Computed values

PBEsol+DMFT run on Co3Pt2PdNi2 (space group Pmmm, No. 47) finished: long-time d-shell moment in the paramagnet (maximum over sites) = 1.429 μB, largest instantaneous d-shell moment m_inst = 1.832 μB, mass enhancement m*/m = 3.084
PBEsol+DMFT run on MnAl (space group Pm-3m, No. 221), (001) biaxial strain, ε = +0.8% finished: long-time d-shell moment in the paramagnet (maximum over sites) = 1.941 μB, largest instantaneous d-shell moment m_inst = 2.554 μB, mass enhancement m*/m = 4.335
PBEsol+DMFT run on CaCo2Sn2 (space group I4/mmm, No. 139) finished: long-time d-shell moment in the paramagnet (maximum over sites) = 0.233 μB, largest instantaneous d-shell moment m_inst = 1.419 μB, mass enhancement m*/m = 1.455
PBEsol+DMFT run on güggenite (MgCu2O3), under uniaxial strain of +0.5% in the [100] direction finished: long-time d-shell moment in the paramagnet (maximum over sites) = 0.855 μB, largest instantaneous d-shell moment m_inst = 0.938 μB
PBEsol+DMFT run on CoNiPt2 (space group Pmmm), Pmmm order with 50% unlike pairs finished: long-time d-shell moment in the paramagnet (maximum over sites) = 1.237 μB, largest instantaneous d-shell moment m_inst = 1.772 μB, mass enhancement m*/m = 2.330
PBEsol+DMFT run on Co7Al (space group Fm-3m, No. 225), (001) biaxial strain, ε = +1.5% finished: long-time d-shell moment in the paramagnet (maximum over sites) = 0.636 μB, largest instantaneous d-shell moment m_inst = 1.617 μB, mass enhancement m*/m = 1.938
PBEsol+DMFT run on TiAg5 (space group P4/mmm, No. 123) finished: long-time d-shell moment in the paramagnet (maximum over sites) = 0.642 μB, largest instantaneous d-shell moment m_inst = 1.788 μB, mass enhancement m*/m = 1.401
PBEsol+DMFT run on MgLa2CrO6 (space group R-3, No. 148), (0001) biaxial strain, ε = -1.6% finished: long-time d-shell moment in the paramagnet (maximum over sites) = 1.943 μB, largest instantaneous d-shell moment m_inst = 2.283 μB
PBEsol+DMFT run on ordered Fe3Sn0.5Si0.5 (space group P4/mmm, No. 123), under uniaxial strain of +2.4% in the [110] direction finished: long-time d-shell moment in the paramagnet (maximum over sites) = 2.419 μB, largest instantaneous d-shell moment m_inst = 2.650 μB
PBEsol+DMFT run on VFeIrNi (space group Pmmm), +0.5% biaxial strain in the (001) plane finished: long-time d-shell moment in the paramagnet (maximum over sites) = 1.017 μB, largest instantaneous d-shell moment m_inst = 2.032 μB, mass enhancement m*/m = 1.993
PBEsol+DMFT run on FePb2C6N6 (space group P-3, No. 147) finished: long-time d-shell moment in the paramagnet (maximum over sites) = 0.000 μB, largest instantaneous d-shell moment m_inst = 1.437 μB
PBEsol+DMFT run on TiCo2Ni (space group I-4m2, No. 119) finished: long-time d-shell moment in the paramagnet (maximum over sites) = 0.659 μB, largest instantaneous d-shell moment m_inst = 1.620 μB, mass enhancement m*/m = 1.927